Computed values

LiSc3S4 (R-3m), (01-15) surface by DFT (r2SCAN) → vacuum work function 3.16 eV
RbCu2PaS4 (Ama2) by hybrid DFT (HSE06) → calculated band-gap energy 1.69 eV
CaMgPO3N (Pnma) by hybrid DFT (HSE06) → calculated minimum direct band gap 5.65 eV
LiB6C (Amm2) by hybrid DFT (HSE06) → calculated minimum direct band gap 2.44 eV
Rb2MgO2 (I-42d) by hybrid DFT (HSE06) → total magnetic moment per atom 0.00 Bohr magnetons per atom
InTa4S8 (11-20) (R3m) by DFT (r2SCAN) (remark: on (11−20), C next to Ta, H to In) → CH4 dissociated-state energy with the fragments next to each other (r2SCAN meta-GGA) -0.12 eV
CsPt2Te3 (0001) (R-3m) by r²SCAN+rVV10 → specific surface energy 0.18 J m-2
Hf13Ge2N12 (R-3m) by DFT (r2SCAN) → formation energy from the elements -1.71 eV atom⁻¹
CuAlMo2O8 (10-1) (P-1) by DFT (r2SCAN) → specific surface energy 0.26 J m-2
TaNb4S4 (R3m) by DFT (r2SCAN) → formation energy from the elements -0.93 eV atom⁻¹
Sc6Hf2Zr (106) (Amm2) by DFT (PBEsol) → specific surface energy 1.53 J m-2
TeO2 (P21/c), (11-1) surface by DFT (r2SCAN) (remark: perhaps lowered by a distortion) → specific surface energy 0.40 J m-2
Be10Ge3Te16 (P-43n) by r²SCAN+rVV10 → shear modulus G 32 GPa, Young's modulus 78 GPa
inverse Heusler Fe2NiSi by DFT (r2SCAN) → shear modulus G 94 GPa, Young's modulus 246 GPa
Mg2CoNi3 (11-20) (P6_3/mmc) by DFT (r2SCAN) → specific surface energy 1.79 J m-2
Fe2Ni13Te (P4/mmm) by DFT (r2SCAN) → cell volume per atom 11.3 Å³ per atom
zeta-phase Ta4C3 by DFT (r2SCAN) → formation energy from the elements -0.71 eV atom⁻¹
Zr2(CN2)N2 (P63/mmc) by DFT (r2SCAN) → calculated minimum direct band gap 2.61 eV
K3AgMg4(AsO4)2(PO4)2·4H2O (P1) by DFT (r2SCAN) → EST (hole) 1.37 eV, position of the hole polaron level relative to the valence band edge 2.85 eV
HfTaC2 (Fd-3m) by DFT (r2SCAN) → bulk modulus B0 294 GPa
Ti2TaO3 (P-62m), (11-22) surface by DFT (r2SCAN) → specific surface energy 1.37 J m-2
cubic VC by DFT (r2SCAN) → total magnetic moment per atom 0.00 Bohr magnetons per atom
Ti4NiAg4 (001) (I4/mmm) by DFT (r2SCAN) → vacuum work function 4.50 eV
GeSi2O6 (C2/c) by r²SCAN+rVV10 → bulk modulus B0 32 GPa